{"compound": "SnHfSr₂O₆", "space_group": "Fm-3m, #225", "method": "r2SCAN+SOC", "calculated Eg [eV]": 4.9}
{"compound": "ScAlN2", "space_group": "Cm", "system": "-1.5% uniaxial strain along [001]", "method": "LAK", "electron band mass [m0]": 0.95}
{"compound": "FeKTe₂", "space_group": "C2/c, #15", "system": "(010)-plane biaxial strain: +1.5%", "method": "PBE", "distance from Fe to its farthest first-shell neighbor [Å]": 2.563, "relative change in the (010) interplanar spacing [%]": -0.991}
{"compound": "BaPbHf2O6", "space_group": "P4/mmm", "method": "LDA", "Hill-averaged shear modulus GH [GPa]": 103.2, "polycrystalline Young's modulus (Hill) [GPa]": 262.3, "elastic stiffness coefficient c11 [GPa]": 375.8, "elastic stiffness coefficient c12 [GPa]": 99.47, "elastic stiffness coefficient c13 [GPa]": 94.52}
{"compound": "Cd₄S₂SeTe", "space_group": "P3m1, #156", "method": "PBE", "Hill-averaged shear modulus GH [GPa]": 14.25, "polycrystalline Young's modulus (Hill) [GPa]": 38.67, "elastic stiffness coefficient c11 [GPa]": 64.84, "elastic stiffness coefficient c12 [GPa]": 37.42, "elastic stiffness coefficient c13 [GPa]": 31.82, "elastic stiffness coefficient c33 [GPa]": 74.31}
{"compound": "ordered Sn₀.₅Ge₀.₂₅Si₀.₂₅", "space_group": "P-4m2, #115", "method": "PBEsol", "V/N [Å³/atom]": 28}
{"compound": "CdPd₂Ca", "space_group": "Fm-3m, #225", "method": "LDA (VWN)", "mean density of states in a window of roughly ±0.2 eV centred on EF [states/eV per atom]": 0.442, "average band velocity magnitude at EF [10⁵ m/s]": 6.904}
{"compound": "AlInScN₃", "space_group": "P3m1, #156", "system": "(10-10)-plane biaxial strain: -1.5%", "method": "PBE", "electron band mass [m0]": 0.53}
{"compound": "zincblende BiGa", "system": "uniaxial strain ∥ [001]: +1.6%", "method": "r2SCAN", "E_strained − E_unstrained [meV per atom]": 1.052, "uniaxial stress σ (positive in tension) [GPa]": 0.679}
{"compound": "Hf₂SnPbO₆", "space_group": "P4/mmm, #123", "method": "PBEsol", "V/N [Å³/atom]": 14}
{"compound": "Ti₂NbZrO₈", "space_group": "C222, #21", "method": "revPBE", "remark": "doubtful: it includes the strain energy of another functional's geometry", "heat of formation [eV per atom]": -2.9}
{"compound": "Mo₃NbS₈", "space_group": "Pmm2, #25", "system": "uniaxial strain ∥ [001]: +1.5%", "method": "LDA", "mean density of states in a window of roughly ±0.4 eV centred on EF [states/eV per atom]": 0.234}
{"compound": "MoSeTe", "system": "atomically thin sheet, in-plane uniaxial ε = +1.5%, ⊥ shortest lattice translation, other dimensions kept constant", "method": "revPBE", "electron band mass [m0]": 0.57}
{"compound": "GaAl2BSb4", "space_group": "Pm", "method": "PBE+D3", "calculated Eg [eV]": 0.0}
{"compound": "hcp Li", "space_group": "P6₃/mmc, #194", "system": "applied [11-20]–[1-100] shear of +5.4%", "method": "PBE", "remark": "without LO-TO splitting", "ω_max(Γ) [cm^-1]": 318}
{"compound": "cubic GeTiO₃", "method": "PBE", "V/N [Å³/atom]": 12}
{"compound": "HfSi₅C₆", "space_group": "P3m1, #156", "method": "PBEsol", "electron band mass [m0]": 1.35}
{"compound": "Pb₂W", "space_group": "P6₂22, #180", "method": "AM05", "mean density of states in a window of roughly ±0.2 eV centred on EF [states/eV per atom]": 0.705}
{"compound": "WSnO₅", "space_group": "I4mm, #107", "method": "PET-OMAD-S (machine-learned potential)", "remark": "without LO-TO splitting", "ω_max(Γ) [cm^-1]": 1009}
{"compound": "ordered Al₀.₅In₁.₅O₃", "space_group": "R3, #146", "system": "(10-10)-plane biaxial strain: -1%", "method": "PBE", "c [Å]": 14.12, "density [g/cc]": 6.562, "⟨dNN⟩ [Å]": 2.006, "shortest In–X distance (X in the first shell) [Å]": 2.117, "distance from In to its farthest first-shell neighbor [Å]": 2.318, "relative change in the (10-10) interplanar spacing [%]": 0.835}
{"compound": "Ag₂HN", "space_group": "R3m, #160", "method": "PBE", "lowest ω_opt(Γ) (< 0 if imaginary) [cm^-1]": -417.0}
{"compound": "TiLa₂MgO₆", "space_group": "P2₁/c, #14", "system": "under an applied pressure of 12 GPa", "method": "PBE", "hole effective mass (harmonic mean over directions) [m0]": 1.128}
{"compound": "Sn₂Cu₃Ni₃", "space_group": "Pmm2, #25", "system": "applied [010]–[001] shear of +1.5%", "method": "r2SCAN+rVV10", "mean density of states in a window of roughly ±0.2 eV centred on EF [states/eV per atom]": 0.515}
{"compound": "ordered W₀.₅Mo₀.₅O₂", "space_group": "Cmmm, #65", "system": "under an applied pressure of 8 GPa", "method": "PBEsol", "mean density of states in a window of roughly ±0.2 eV centred on EF [states/eV per atom]": 0.273}